Calculated properties

At the DFT (r2SCAN) level, SrHCl$_3$ (P2$_1$/c, #14) shows a magnitude of e²qQ/h at the H site of 0.099 MHz and a highest pure quadrupole resonance frequency of hydrogen of 0.075 MHz.
At the DFT (r2SCAN) level, HfTiMn (Imma, #74) shows a magnitude of e²qQ/h at the Ti site of 6.25 MHz, a highest pure quadrupole resonance frequency of titanium of 1.33 MHz, an EFG V$_{zz}$ (Mn) of -0.64 ×10²¹ V/m², an asymmetry parameter η of the Mn EFG tensor of 0.50, a magnitude of e²qQ/h at the Mn site of 5.08 MHz and a highest pure quadrupole resonance frequency of manganese of 1.46 MHz.
According to DFT (r2SCAN), LaNiPdGa$_2$ (P4/nmm, #129) has a magnitude of e²qQ/h at the Ni site of 13.2 MHz, a highest pure quadrupole resonance frequency of nickel of 6.61 MHz, an EFG V$_{zz}$ (Pd) of -1.64 ×10²¹ V/m², an asymmetry parameter η of the Pd EFG tensor of 0.00, a magnitude of e²qQ/h at the Pd site of 26.1 MHz and a highest pure quadrupole resonance frequency of palladium of 7.84 MHz.
According to r²SCAN+rVV10, Cs$_2$BeSiS$_4$ (Fddd, #70) has a magnitude of e²qQ/h at the S site of 15.5 MHz and a highest pure quadrupole resonance frequency of sulfur of 8.14 MHz.
At the DFT (r2SCAN) level, RbBrO3 (R3m) shows a magnitude of e²qQ/h at the Br site of 344 MHz, a highest pure quadrupole resonance frequency of bromine of 172 MHz, an EFG V$_{zz}$ (O) of 19.2 ×10²¹ V/m², an asymmetry parameter η of the O EFG tensor of 0.07, a magnitude of e²qQ/h at the O site of 11.9 MHz and a highest pure quadrupole resonance frequency of oxygen of 3.57 MHz.
According to DFT (r2SCAN), Mn2CoZn (P4mm) has a magnitude of e²qQ/h at the Zn site of 3.12 MHz and a highest pure quadrupole resonance frequency of zinc of 0.936 MHz.
According to DFT (r2SCAN), SrPd$_4$SbP$_2$ (P4/mmm, #123) has a magnitude of e²qQ/h at the Sb site of 90.5 MHz, a highest pure quadrupole resonance frequency of antimony of 27.1 MHz, an EFG V$_{zz}$ (P) of 5.46 ×10²¹ V/m² and an asymmetry parameter η of the P EFG tensor of 0.00.
At the r²SCAN+rVV10 level, CsAuI$_2$Br (I4/mmm, #139) shows a magnitude of e²qQ/h at the I site of 1384 MHz, a highest pure quadrupole resonance frequency of iodine of 415 MHz, an EFG V$_{zz}$ (Br) of 42.9 ×10²¹ V/m², an asymmetry parameter η of the Br EFG tensor of 0.00, a magnitude of e²qQ/h at the Br site of 321 MHz and a highest pure quadrupole resonance frequency of bromine of 160 MHz.